First-principles data

At the r2SCAN level, Zr₃TaC₄ (#221) shows an elastic stiffness constant C11 of 537 GPa, an elastic stiffness constant C12 of 117 GPa and an elastic stiffness constant C44 of 188 GPa.

At the r2SCAN level, Hf2MnZn (P4/mmm) shows a heat of formation of -0.2 eV atom⁻¹.

According to r2SCAN, Sr₃CuIrO₆ (#15) has a G of 53.4 GPa, an elastic modulus (E) of 138 GPa, a Poisson's ratio of 0.29, a density ρ of 6.73 g/cm^3, a bulk modulus under hydrostatic loading of 110 GPa and a universal elastic anisotropy (AU) of 0.25.

At the r2SCAN level, CrPtB (Cmcm) shows an average QTAIM charge of Cr of 1.09 e, an average QTAIM charge of Pt of -0.61 e and an average QTAIM charge of B of -0.48 e.

According to r2SCAN+rVV10, C₁₅H₁₈O₅S₂ (#9) has an energy separation between the two highest valence bands of 0.00 eV.

At the r2SCAN+rVV10 level, La8PtSe4S3 (R-3m) shows a La–S nearest-neighbor distance of 2.94 Å, a La–Pt nearest-neighbor distance of 2.95 Å and a La–Se nearest-neighbor distance of 3.06 Å.

At the r2SCAN level, MgTiRh₂ (#123) shows a reflection dip wavelength λ_dip of 460 nm and a dip reflectivity R_dip of 45 %.

At the r2SCAN level, Zr₂NiCu (#6) shows a site-resolved magnetic moment (Ni) of 0.05 μB.

According to r2SCAN, Eu₂H₃I (#164) has an energy above hull (E_hull) of 1 meV atom⁻¹, a cohesive energy of 3.11 eV atom⁻¹, a density ρ of 6.49 g/cm^3 and a formation energy E_f calculated with spin–orbit coupling (SOC) of -0.997 eV atom⁻¹.

According to r2SCAN, Y₄IrCu₃ (#25) has an elastic stiffness constant C44 of 34.7 GPa, an elastic stiffness constant C55 of 21.4 GPa and an elastic stiffness constant C66 of 33.1 GPa.

At the r2SCAN+rVV10 level, La4B4Br5 (C2/m) shows an average QTAIM atomic volume of La of 23.1 Å^3, an average QTAIM atomic volume of B of 12.8 Å^3 and an average QTAIM atomic volume of Br of 36.7 Å^3.

At the r2SCAN level, Ag2ZnGa (Fm-3m) shows an average QTAIM atomic volume of Ag of 17.9 Å^3, an average QTAIM atomic volume of Zn of 13.4 Å^3 and an average QTAIM atomic volume of Ga of 15.2 Å^3.

According to r2SCAN, Cr₃B₂ (#127) has a dNN(B–B) of 1.80 Å and a Cr–B nearest-neighbor distance of 2.18 Å.

At the r2SCAN+U level, NaPuMoO4(SeO4) (I-4) shows a V/N of 13 Å³ per atom.

According to r2SCAN, LaRuIn₅ (#123) has an electric field gradient (EFG) Vzz at lanthanum nuclei of -0.52 ×10²¹ V/m², a (Vxx − Vyy)/Vzz at the La site of 0.00, a La quadrupolar coupling magnitude of 2.57 MHz and a highest-frequency La NQR line of 0.550 MHz.

At the r2SCAN+U+rVV10 level, CsCdCrCl₆ (#149) shows an in-plane (ab) hole effective mass of 12 mₑ.

At the r2SCAN+rVV10 level, the 121Sb Mössbauer spectrum of Rb₂AgSbCl₆ (#14) shows an isomeric shift of Sb referred to InSb of -10.44 mm/s, a Sb Mössbauer quadrupole coupling constant e²qQ of 0.22 mm/s, an electric field gradient (EFG) Vzz at antimony nuclei of -0.51 ×10²¹ V/m² and a (Vxx − Vyy)/Vzz at the Sb site of 0.84.

At the r2SCAN+rVV10 level, C14H13Cl2NO2S (P-1) shows a S quadrupolar coupling magnitude of 7.49 MHz and a highest-frequency S NQR line of 3.76 MHz.

According to r2SCAN+rVV10, Ba₂P₇I (#11) has an elastic stiffness constant C46 of -2.7 GPa.

At the r2SCAN+rVV10 level, Rb₃Zr₂P₅S₁₈ (#9) shows an elastic stiffness constant C46 of -0.3 GPa.

At the HSE06 level, La2YScSb4 (P2/m) shows a theoretical Eg of 0.0 eV.

At the r2SCAN level, MgRh₂O₄ (#62) shows a heat of formation of -1.4 eV atom⁻¹.

At the r2SCAN+U+rVV10 level, MnSn₂F₆ (#15) shows an electron occupation of the 2p subshell per fluorine atom of 5.7 and a DOS-weighted average of E − E_VBM over occupied F 2p states of -4.41 eV.

At the r2SCAN level, MnRhSi (#62) shows a heat of formation of -0.7 eV atom⁻¹.